{"formula": "monoclinic Al4P3Sb", "sg": "#8", "xc": "r²SCAN", "lattice constant a [Å]": 13.24, "lattice constant b [Å]": 3.989, "lattice constant c [Å]": 6.918}
{"formula": "hexagonal La3CuGeSe7", "sg": "#173", "xc": "PET-OMat-S (machine-learned potential)", "formation energy [eV per atom]": -1.4}
{"formula": "MgSn2O3", "sg": "P21/m", "case": "Au substituting for Mg, 1 in 4", "xc": "LAK", "remark": "doubtful: it includes the strain energy of another functional's geometry", "substitution energy [eV]": 5.9}
{"formula": "L10 PdAu", "sg": "#123", "xc": "r2SCAN+rVV10", "bulk modulus [GPa]": 183}
{"formula": "TiNbN2", "sg": "P-6m2", "case": "(11-20) surface, 7.4 Å film", "xc": "GGA-PBE", "surface energy [J/m²]": 2.6}
{"formula": "ScPdZnAl", "sg": "F-43m", "case": "(110) surface, 11.3 Å film", "xc": "GGA-PBE", "mean distance to the nearest neighbour [Å]": 2.678, "distance between the film's outermost nuclei [Å]": 9.838, "shortest distance between two atoms [Å]": 2.614}
{"formula": "orthorhombic Ga4AsSb3", "sg": "#38", "case": "neutral As antisite on the Sb site (site 2 of 2), 32-atom simulation cell", "xc": "GGA-PBE", "mean outward shift of the defect site's first shell of neighbours [Å]": -0.125, "largest shift of a host atom [Å]": 0.137}
{"formula": "delta-gallium selenide", "sg": "#186", "case": "2D sheet, thickness of 2 layers", "xc": "rev-vdW-DF2", "electron effective mass [electron masses]": 0.13}
{"formula": "Cd4MnS5", "sg": "Cm", "case": "neutral Cd vacancy (site 1 of 4), 30-atom cell, from the pure elements", "xc": "MACE-MPA-0+D3(BJ) (machine-learned potential)", "formation energy [eV]": 2.5}
{"formula": "HfSSe", "sg": "Pm", "case": "As substituting for S (site 1 of 4), 12.5% As", "xc": "optB88-vdW", "calculated gap between filled and empty levels [eV]": 0.000}
{"formula": "marcasite-type nickel diantimonide(001) surface", "case": "t_film = 5.8 Å", "xc": "GGA-PBE", "work function [eV]": 4.5}
{"formula": "rhombohedral MgGeSi2O6", "sg": "#146", "case": "2D sheet, 1-layer", "xc": "LDA", "formation energy [eV per atom]": -2.6}
{"formula": "zinc blende aluminum arsenide(110) surface", "case": "t_film = 6.1 Å", "xc": "HSE06@PBE", "electron affinity [eV]": 4.8, "observed": "AlAs (F-43m): electron affinity 3.5 eV (approximate value)"}
{"formula": "L10 NiCu", "sg": "P4/mmm", "case": "(110) surface, 10.6 Å film", "xc": "BLYP", "remark": "doubtful", "density of states within about 0.2 eV of the Fermi level [states/eV per atom]": 1.456}
{"formula": "hexagonal HfZr", "sg": "#187", "case": "Mo replacing Zr, sublattice concentration 1/18", "xc": "GGA-PBE", "remark": "doubtful: the average over energy may be far from the value at the Fermi level itself, and can even change the other way", "density of states within about 0.4 eV of the Fermi level [states/eV per atom]": 1.068}
{"formula": "RbLaO2", "sg": "R-3m", "case": "(11-20) surface, 5.6 Å film", "xc": "GGA-PBE", "surface energy [J/m²]": 0.8}
{"formula": "MgZnO2", "sg": "P4/mmm", "xc": "HSE", "remark": "doubtful: it includes the strain energy of another functional's geometry", "energy of mixing from ZnO and MgO in the Fm-3m structure [meV/atom]": -3.030}
{"formula": "hexagonal NaNbS2(10-10) surface", "sg": "#194", "case": "t_film = 5.9 Å", "xc": "HSE06@PBE", "electron affinity [eV]": 3.7}
{"formula": "α-titanium trichloride", "xc": "SevenNet-l3i5 (machine-learned potential)", "remark": "doubtful: it includes the strain energy of another functional's geometry", "formation energy [eV per atom]": -1.6, "observed": "formation enthalpy -691 kJ/mol (α, BiI3 type)"}
{"formula": "Cd5ZnTe6", "sg": "P3m1", "case": "Sb substituting for Cd (site 4 of 5), 20% Sb", "xc": "r²SCAN", "calculated gap between filled and empty levels [eV]": 0.000}
{"formula": "orthorhombic indium oxybromide", "sg": "#59", "xc": "rev-vdW-DF2", "electron effective mass [electron masses]": 0.24}
{"formula": "double perovskite strontium magnesium tungstate(100) surface", "sg": "#87", "case": "t_film = 8.2 Å", "xc": "r²SCAN", "mean distance to the nearest neighbour [Å]": 1.987, "distance between the film's outermost nuclei [Å]": 7.787, "shortest distance between two atoms [Å]": 1.806}
{"formula": "monoclinic Ta2NbVO10", "sg": "#6", "xc": "PET-OMat-S (machine-learned potential)", "remark": "doubtful: the cell and its end members may not have kept one structure", "energy of mixing from TaNbO5 and TaVO5 in the Pmc21 structure [meV/atom]": 7.783}
{"formula": "monoclinic Ti2CuAl3", "sg": "#8", "xc": "EAM (force field)", "shear modulus (Hill average) [GPa]": 32.84, "Young's modulus (Hill average) [GPa]": 86.13, "Poisson's ratio (Hill average)": 0.311, "longitudinal speed of sound in a polycrystal [km/s]": 5.417, "transverse speed of sound in a polycrystal [km/s]": 2.835, "elastic Debye temperature [K]": 372.6}